Simulation summary

Within optB88-vdW, substitutional Sb on the Bi site (Sb(Bi)) in Ba3BiO [No. 166] (1 in 7) is found to have a density of states within about 0.4 eV of the Fermi level of 0.497 states/eV per atom.
Within HSE06 hybrid DFT, a neutral Ge vacancy in Ba4SiGe [R-3m] (24-atom cell) is found to have a net spin moment of the cell of 2 μB and a largest spin moment on one atom of 0.091 μB.
Neutral Te on the Pt site (Te(Pt)) (site 3 of 3) in TaPt3Se6Te2 [No. 156] (36-atom cell, from the pure elements) was studied in mBEEF (remark: doubtful: it includes the strain energy of another functional's geometry), where its formation energy equals 2.2 eV.
Within DFT (PBEsol), Co11Pb3Si2 [No. 123] (remark: doubtful: the cell and its end members may not have kept one structure) is found to have an energy of mixing from Co11Si5 and Co11Pb5 in the Pm-3m structure of -11.66 meV/atom.
Within HSE12s, Ni2AuIn4 [R-3m] is found to have a calculated band gap of 0.0 eV.
a LaHfSbO6(11-20) slab [No. 149] (5.4 Å film) was studied in HSE06 hybrid DFT, where its surface energy equals 1.2 J/m2.
Within r²SCAN+D4, a LiCl(100) slab [No. 136] (13.1 Å film) is found to have a surface energy of 0.2 J/m2.
Y4Au4SiGe3 [No. 8] was studied in r2SCAN meta-GGA, where its elastic Debye temperature equals 271.1 K.
MnCoSe2 [No. 115] was studied in rVV10 (remark: doubtful), where its elastic constant C12 equals 26.58 GPa, its elastic constant C13 equals 16.54 GPa, its elastic constant C33 equals 36.37 GPa, its elastic constant C44 equals 10.99 GPa, its largest spin moment on one atom equals 2.606 μB and its Poisson's ratio (Hill average) equals 0.254.
Within r2SCAN meta-GGA, the (001) surface of Sc4FeTe [C2/c] (7.6 Å film) is found to have a work function of 3.1 eV.
Within DFT-LDA, a Zr3Se(100) slab [No. 82] (11.0 Å film) is found to have a work function of 3.6 eV.
Within vdW-DF2, a lambda-MnO2(001) slab (6.0 Å film) (remark: not the ground state; doubtful: it includes the strain energy of another functional's geometry) is found to have a surface energy of 1.0 J/m2.
Mn substituting for Fe in FeB4O7 [Cmcm] (1 in 4) was studied in r2SCAN meta-GGA, where its net spin moment of the cell equals 17 μB and its largest spin moment on one atom equals 4.348 μB.
Within DFT (PBEsol), substitutional Na on the Li site (Na(Li)) in K2LiSb [No. 63] (1 in 8) is found to have a substitution energy of 0.4 eV.
Within r2SCAN meta-GGA, Ti5Pt5Ge3Si2 [Cm] is found to have a lattice constant a of 7.242 Å, a lattice constant b of 4.181 Å and a lattice constant c of 17.26 Å.
a MnAgAl2(110) slab [No. 123] (9.8 Å film) was studied in DFT-LDA, where its calculated band gap equals 0.0 eV.
Within HSE06 hybrid DFT, Mn3Ge [No. 194] is found to have a density of states within about 0.4 eV of the Fermi level of 0.512 states/eV per atom, a spin polarisation near the Fermi level of -53.93 % and a largest spin moment on one atom of 4.244 μB. In the lab, it shows an ordered moment of 2.4 μB (D0_19, for Mn, 77 K, composition Mn3.4Ge).
A neutral Ni vacancy (V(Ni)) in TiRuNiAl [No. 216] (32-atom cell, from the pure elements) was studied in r2SCAN meta-GGA, where its formation energy equals 1.4 eV.
The (010) surface of CrNiP [Pnma] (7.0 Å film) was studied in DFT (PBEsol) (remark: not the ground state), where its surface energy equals 2.2 J/m2.
HMnCl3 [No. 2] was studied in SOGGA (remark: not the ground state; doubtful: it includes the strain energy of another functional's geometry), where its formation energy equals -0.8 eV/atom.
Within DD-RSH-CAM, LaCuW2O8 [No. 2] is found to have a calculated widest gap near the Fermi level of 4.405 eV and a calculated gap between filled and empty levels of 4.405 eV.
Ca3LaInSnGe4 [Pm] was studied in DFT (PBEsol), where its density of states within about 0.4 eV of the Fermi level equals 0.384 states/eV per atom and its energy of mixing from La4InSnGe4 and Ca4InSnGe4 in the P4/m structure equals -6.456 meV/atom.
Within r2SCAN meta-GGA, a neutral Mn vacancy (V(Mn)) in ScMn4Al8 [No. 139] (26-atom cell) is found to have a mean outward shift of the defect site's first shell of neighbours of 0.009 Å and a largest shift of a host atom of 0.108 Å.
a La2CrAl3(10-10) slab [No. 194] (9.9 Å film) was studied in r²SCAN+rVV10 (remark: doubtful: it includes the strain energy of another functional's geometry), where its surface energy equals 1.2 J/m2.
Within HSE06 hybrid DFT, Ti3TaNb2GeSi2 [No. 38] is found to have a bulk modulus of 185 GPa.
A neutral native Cs interstitial (Cs(i)) in Cs2Hg3Se4 [No. 12] (36-atom cell, from the pure elements) was studied in r2SCAN meta-GGA (remark: doubtful: it includes the strain energy of another functional's geometry), where its formation energy equals 0.8 eV.
Within DFT (PBEsol), a VMn2Zn(110) slab [No. 123] (6.2 Å film) (remark: doubtful) is found to have a calculated band gap of 0.0 eV.
Within DFT (PBEsol), the (001) surface of Ag3Sn4 [C2/m] (11.1 Å film) is found to have a density of states within about 0.2 eV of the Fermi level of 0.366 states/eV per atom.
SrLaCo [Cmcm] was studied in r2SCAN meta-GGA, where its density of states within about 0.2 eV of the Fermi level equals 1.066 states/eV per atom, its shear modulus (Hill average) equals 6.38 GPa, its Young's modulus (Hill average) equals 16.33 GPa, its Poisson's ratio (Hill average) equals 0.279, its longitudinal speed of sound in a polycrystal equals 2.109 km/s and its transverse speed of sound in a polycrystal equals 1.167 km/s.
an Y4C2Te(11-20) slab [No. 166] (7.4 Å film) was studied in DFT (PBEsol), where its surface energy equals 1.1 J/m2.
BaGe7As3P9 [No. 1] was studied in HSE06 hybrid DFT (remark: doubtful: it includes the strain energy of another functional's geometry), where its energy of mixing from BaGe7P12 and BaGe7As12 in the R-3 structure equals 8.088 meV/atom.
Within HSE06 hybrid DFT, Pt12Te15I [No. 160] is found to have a density of states within about 0.4 eV of the Fermi level of 0.280 states/eV per atom.